[rev-vdW-DF2] ZrCl4 on H-precovered Ru(0001) at one monolayer, H in fcc hollows, coverage 0.99 per nm², intact (remark: not checked against measurements): E_slab+ads − E_slab − E_ads,free = -0.41 eV
[optB88-vdW//rev-vdW-DF2] N2H4 on Mo(111) (remark: the same calculation in rev-vdW-DF2 missed its lab check): chemisorption or physisorption energy (negative if bound) = -1.46 eV, formation energy referenced to gas-phase NH3 and H2 = 0.43 eV
[rev-vdW-DF2//r2SCAN+rVV10] NH3 on non-crystalline SiO2 with 4.1 F per nm², coverage 0.69 per nm², intact (remark: not checked against measurements; one small patch, and a learned potential made the glass; the surface is metastable, as it has a lower form): E_slab+ads − E_slab − E_ads,free = -0.55 eV
[rev-vdW-DF2] SiCl4 + bare WC(0001) (W-terminated) system, coverage 1.14 per nm², intact (remark: the same calculation in r2SCAN+rVV10 missed its lab check; at best metastable, as a reacted form is lower in r2SCAN+rVV10): E_slab+ads − E_slab − E_ads,free = -0.80 eV
[RPBE-D3//r2SCAN+rVV10] O3 adsorbate on a fluorinated wurtzite-type ZnO(10-10) slab, 11.9 F atoms/nm², coverage 0.75 per nm², intact (remark: not checked against measurements; the surface is metastable, as it has a lower form): E_slab+ads − E_slab − E_ads,free = -0.22 eV
[HSE06-D3//r2SCAN+rVV10] SiH4 adsorbate on a bare m-WO3(001) slab, coverage 0.92 per nm², intact (remark: not checked against measurements; at best metastable, as a reacted form is lower in r2SCAN+rVV10): E_slab+ads − E_slab − E_ads,free = -0.54 eV
[r2SCAN+rVV10] SiMe3(NHSiMe3) adsorbed on Si(100)-(2×1), with one OH and one H on each dimer, and every OH on the same side of the row, coverage 0.85 per nm², intact (remark: not checked against measurements): E_slab+ads − E_slab − E_ads,free = -0.86 eV
[RPBE//rev-vdW-DF2] adsorbed Nb(CH3O)5 on Si-terminated NbSi2(10-12) (remark: the same calculation in rev-vdW-DF2 missed its lab check): chemisorption or physisorption energy (negative if bound) = -0.08 eV, formation energy referenced to solid Nb and gas-phase CH4, H2O and H2 = 3.69 eV
[rev-vdW-DF2] AlHCl2 adsorbed on Al3Sc(111) exposing both Al and Sc atoms (remark: this method missed its lab check): chemisorption or physisorption energy (negative if bound) = -1.71 eV, formation energy (reference species: Al(s), HCl(g), H2(g)) = -3.37 eV
[ωB97M-V//r2SCAN+rVV10] Hf(NMe2)4 adsorbed on bare amorphous InGaZnO4, coverage 0.86 per nm², intact (remark: not checked against measurements; partly dissociated, with a bond stretched by over 18%; one small patch, and a learned potential made the glass): E_slab+ads − E_slab − E_ads,free = -4.64 eV
[ωB97M-V//r2SCAN+rVV10] RuO4 adsorbed on bare monoclinic ZrO2(-111), coverage 0.75 per nm², intact (remark: not checked against measurements): E_slab+ads − E_slab − E_ads,free = -1.04 eV
[RPBE-D3//r2SCAN+rVV10] F2 adsorbed on hydroxylated monoclinic HfO2(-111), with 2.3 terminal OH and 2.3 bridging OH per nm², coverage 0.76 per nm², intact (remark: not checked against measurements; at best metastable, as a reacted form is lower in r2SCAN+rVV10): E_slab+ads − E_slab − E_ads,free = -0.15 eV
[RPBE] NH2 on Ir(111) with one fcc-hollow O per four surface Ir atoms in a (2×2) arrangement, coverage 0.98 per nm², intact (remark: not checked against measurements): E_slab+ads − E_slab − E_ads,free = -2.11 eV
[RPBE//rev-vdW-DF2] BH2OC(CH3)(CHC(CH3)(O)) adsorbed on Co(0001) (remark: the same calculation in rev-vdW-DF2 missed its lab check): chemisorption or physisorption energy (negative if bound) = 0.67 eV, formation energy relative to BH3(g), H2O(g), CH4(g) and H2(g) = 5.31 eV
[vdW-DF2] Sn(NMe2)4 adsorbed on bare Cu(111), coverage 0.67 per nm², intact (remark: the same calculation in r2SCAN+rVV10 missed its lab check; partly dissociated, with a bond stretched by over 18%; at best metastable, as a reacted form is lower in r2SCAN+rVV10): E_slab+ads − E_slab − E_ads,free = -1.33 eV
[rev-vdW-DF2//r2SCAN+rVV10] freestanding WS2 monolayer with adsorbed MoO2Cl2, coverage 0.72 per nm², intact (remark: not checked against measurements): E_slab+ads − E_slab − E_ads,free = -0.38 eV